Computed values

Task: estimate the r²SCAN result for MoNiSi (P21/m).
Answer: mean Bader basin volume (Mo) 14.3 Å³, mean Bader basin volume (Ni) 11.4 Å³ and mean Bader basin volume (Si) 12.0 Å³

Q: What does r²SCAN give for monoclinic Sn₄Zn₂Ca₃ (C2/m, no. 12)?
A: The formation energy is -0.5 eV per atom.

Task: estimate the r²SCAN result for orthorhombic Mo₇Ta (Cmmm, no. 65).
Answer: electrons per atom (filled shells, Ta 5d) 3.9, band centre from the Fermi level (filled shells, Ta 5d) -2.66 eV, electrons per atom (filled shells, Mo 4d) 5.2 and band centre from the Fermi level (filled shells, Mo 4d) -2.80 eV

Q: What does r²SCAN give for orthorhombic YSiO₂N (Cmcm, no. 63)?
A: The electron density of states mass is 0.52 m_e, the effective density of conduction states at 300 K is 9.4e+18 per cm³, the distance to the next conduction band is 0.63 eV, the hole mass is 1.4 m_e, the hole density of states mass is 1.6 m_e and the effective density of valence states at 300 K is 5.2e+19 per cm³.

Q: What does r2SCAN+U give for VAs2O7 (P21)?
A: The electrons per atom (filled shells, O 2p) is 4.9 and the band centre from the valence band top (filled shells, O 2p) is -3.41 eV.

Task: estimate the r²SCAN result for monoclinic Pd₆MgSb₂ (C2/m, no. 12).
Answer: interband ε2 (3 eV) 9.6 and interband ε2 (5 eV) 6.6

Task: estimate the r²SCAN result for orthorhombic Zn₅Pd₄Ru (Pmmm, no. 47).
Answer: nearest neighbours (Pd–Zn) 2.61 Å and nearest neighbours (Ru–Zn) 2.61 Å

Q: What does r²SCAN give for orthorhombic Ga₈Cu₃Ba₃ (Immm, no. 71)?
A: The states at the Fermi level is 0.26 per eV per atom.

Task: estimate the r²SCAN result for Sc2TiNi9 (P4/mmm).
Answer: permittivity at 633 nm (ε1) 0.05 and permittivity at 633 nm (ε2) 48

Q: What does r²SCAN give for Dy2W3O12 (C2/c)?
A: The mean Bader basin volume (Dy) is 13.1 Å³, the mean Bader basin volume (W) is 9.8 Å³ and the mean Bader basin volume (O) is 14.2 Å³.

Task: estimate the r²SCAN result for Hf3O3N2 (Cmc21).
Answer: hole mass (along c) 1.2 m_e, hole mass (along b) 4.1 m_e and hole mass (along a) 12 m_e

Q: What does r2SCAN+rVV10 shifted to the HSE06 gap give for triclinic PtC₁₀N₂H₈Br₂Cl₂ (P1̄, no. 2)?
A: The onset of direct absorption at 1 per μm is 4.01 eV, the computed onset above band gap is 0.75 eV, the onset of direct absorption at 10 per μm is 4.07 eV, the direct absorption at 589 nm is 0.00 per μm and the efficiency of an ideal solar cell 0.5 μm thick by direct absorption is 0.9 %.

Task: estimate the r²SCAN result for tetragonal Ga₉ZnMg₂ (P4/mmm, no. 123).
Answer: mean Bader charge (Mg) 1.58 e, mean Bader charge (Zn) 0.12 e and mean Bader charge (Ga) -0.36 e

Task: estimate the r²SCAN result for La3ZnSn3 (C2/m).
Answer: resistivity times mean free path along worst axis 79.0 ×10⁻¹⁶ Ω m² and spin polarisation of current -9 %

Q: What does r2SCAN+rVV10 give for monoclinic AcCeLi₂Te₄ (P2/m, no. 10)?
A: The electron mass (at 14° from [10−1]) is 5.5 m_e, the electron mass (along b) is 5.8 m_e and the electron mass (at 11° from [101]) is 9.7 m_e.

Task: estimate the r2SCAN+U result for tetragonal Bi₂CeO₄Cl (P4/mmm, no. 123).
Answer: computed band gap 0.0 eV

Task: estimate the r²SCAN result for orthorhombic BiIn₅ (Cmmm, no. 65).
Answer: electrons per atom (filled shells, In 5s) 1.4, band centre from the Fermi level (filled shells, In 5s) -4.41 eV, electrons per atom (filled shells, In 5p) 1.6, band centre from the Fermi level (filled shells, In 5p) -3.57 eV, electrons per atom (filled shells, Bi 6s) 1.8 and band centre from the Fermi level (filled shells, Bi 6s) -10.61 eV

Q: What does r²SCAN give for rhombohedral Ta₈NiC₄S₈ (R3̄m, no. 166)?
A: The volume is 15 Å³ per atom.

Q: What does r²SCAN give for monoclinic W₃Nb₂B₂ (C2/m, no. 12)?
A: The field gradient Vzz (Nb) is 3.90 ×10²¹ V/m², the field gradient's asymmetry (Nb) is 0.24, the quadrupole coupling size (Nb) is 30.2 MHz, the highest NQR line (Nb) is 5.01 MHz, the field gradient Vzz (B) is 0.31 ×10²¹ V/m² and the field gradient's asymmetry (B) is 0.33.

Task: estimate the r2SCAN+rVV10 result for rhombohedral InGeTe (R3̄m, no. 166).
Answer: absorption of a small sphere in water (400 to 700 nm) 6.1 μm²/μm³ and absorption of a small sphere in water (700 to 1350 nm) 1.2 μm²/μm³

Q: What does r²SCAN give for tetragonal InAu₄Sr₂Ge₃ (P4̄m2, no. 115)?
A: The shear modulus is 26.4 GPa, the Young's modulus is 71.2 GPa, the Poisson ratio is 0.35, the density is 9.68 g/cm³, the hydrostatic bulk modulus is 76.6 GPa and the universal anisotropy index is 0.29.

Task: estimate the r2SCAN+U result for 8H-BaMnO3 (P63/mmc).
Answer: nearest neighbours (Mn–O) 1.89 Å and nearest neighbours (Ba–O) 2.84 Å

Q: What does r2SCAN+rVV10 give for FeMo2Te4 (P1)?
A: The states at the Fermi level is 0.15 per eV per atom.

Task: estimate the r2SCAN+U result for tetragonal MnRb₂F₄ (I4/mmm, no. 139).
Answer: electron density of states mass 0.50 m_e, effective density of conduction states at 300 K 8.8e+18 per cm³, distance to the next conduction band of its spin 1.57 eV, hole mass 41 m_e, hole density of states mass 25 m_e and effective density of valence states at 300 K 3.1e+21 per cm³